Calculated properties

RPBE run on Ta2NbVO10 (space group Pm, no. 6) finished: energy of formation = -2.6 eV per atom
r2SCAN meta-GGA run on HfO2 (space group Pca2_1, no. 29), (100) slab, t_film = 10.5 Å finished: electron affinity = 2.8 eV [measured: HfO2 (phase not stated): electron affinity = 2.7 eV]
Stillinger-Weber (force field) run on ordered Cd0.75Zn0.25Se (space group Pmm2, no. 25) finished: volume = 26 Å³ per atom
BLYP run on rutile IrO2, (100) slab, t_film = 9.1 Å finished: work function = 6.0 eV
LDA+U run on BiNbO4 (space group I41/amd) finished: calculated band gap = 2.6 eV [measured: BiNbO4 (phase not stated): band gap = 3.5 eV]
r2SCAN meta-GGA run on Li3OCl (space group Pm-3m), N substituting for O, 1 in 8 finished: calculated widest gap near the Fermi level = 4.241 eV, calculated gap between filled and empty levels = 0.000 eV
GGA-PBEsol run on LiMg7 (space group P-6m2, no. 187), +0.5% biaxial strain in the (0001) plane finished: lattice constant a = 6.373 Å, lattice constant c = 5.052 Å
r2SCAN meta-GGA run on Ga4Al2P3As3 (space group P3m1, no. 156), Si at the P position (site 3 of 3), on 1 of 9 sublattice sites finished: substitution energy = 2.1 eV
MACE-MPA-0 (machine-learned potential) run on ordered Si1.75Ge1.25N4 (space group P1, no. 1), Sb at the Ge position (site 1 of 5), on 1 of 5 sublattice sites finished: substitution energy = 2.6 eV
WC run on Pb2SO, sheet (remark: doubtful: it includes the strain energy of another functional's geometry) finished: energy of mixing from PbO and PbS as such sheets = 276.0 meV/atom
GGA-PBEsol run on Ba2AlTaO6 (space group Fm-3m), neutral Al vacancy, 40-atom cell (remark: doubtful: the moment doesn't fit the electron count, so bands are partly filled on this k-mesh) finished: net spin moment of the cell = 2.635 μB, largest spin moment on one atom = 0.297 μB
PET-MAD-S 1.6 (machine-learned potential) run on delta′-NbN, neutral N self-interstitial, 36-atom simulation cell, Nb-rich chemical potentials finished: defect formation energy = 7.1 eV
RPBE run on IrCoAl2 (space group Fm-3m), (110) surface, 12.4 Å film (remark: doubtful: it includes the strain energy of another functional's geometry) finished: surface energy = 1.7 J/m²
GGA-PBEsol run on W4Te3S5, sheet finished: energy of formation = -0.5 eV per atom
vdW-DF-cx run on Cr2Tl (space group I4/mmm, no. 139), (100) slab, t_film = 4.5 Å (remark: doubtful: it includes the strain energy of another functional's geometry) finished: surface energy = 1.8 J/m²
GGA-PBE run on CsPbBr3 (space group I4/mcm) finished: lattice constant a = 8.325 Å, lattice constant c = 12.15 Å, density = 4.574 g/cm³, mean distance to the nearest neighbour = 3.178 Å, mean distance from Pb to its 6 nearest neighbours = 3.032 Å [measured: CsPbBr3 (orthorhombic, Pnma): density = 4.87 g/cm³ (300 K)]
GGA-PBEsol run on Hf2CN (space group C2/m, no. 12), (100) slab, t_film = 9.7 Å finished: work function = 3.3 eV
DFT-LDA run on ordered AlP0.5Sb0.5 (space group P3m1, no. 156), (11-20) slab, t_film = 6.1 Å finished: ionization potential = 5.3 eV
GGA-PBE run on AlIn5Se6, isolated sheet (remark: doubtful) finished: ionization potential = 5.9 eV
GGA-PBEsol run on ordered Sc0.8Al0.2N (space group R-3m, no. 166) finished: calculated gap between filled and empty levels = 0.064 eV
PBEsol+D3(BJ) run on MgCd2Cl6 (space group P-31m, no. 162), isolated sheet, 2-layer stack finished: ionization potential = 7.9 eV
GGA-PBEsol run on PbCl2-type CaF2, (010) slab, t_film = 3.6 Å finished: mean distance to the nearest neighbour = 2.224 Å, distance between the film's outermost nuclei = 2.032 Å, shortest distance between two atoms = 2.224 Å
GGA-PBE run on FeCo2 (space group I4/mmm, no. 139), (001) slab, t_film = 21.3 Å finished: net moment = 1.9 μB per atom
TPSS run on YScP2O8 (space group I-4m2, no. 119) finished: mean electron mass = 3.19 electron masses